Simulation summary

Substitutional carbon on the nitrogen site (next to 6 Hf) in ordered Hf0.75Zr0.25N (Pm-3m) (6.25% C doping) was studied in PBE, where its lattice constant a equals 4.557 Å, its mean distance from the doped site to its 6 nearest neighbours equals 2.259 Å and its change in volume per atom equals 0.501 %.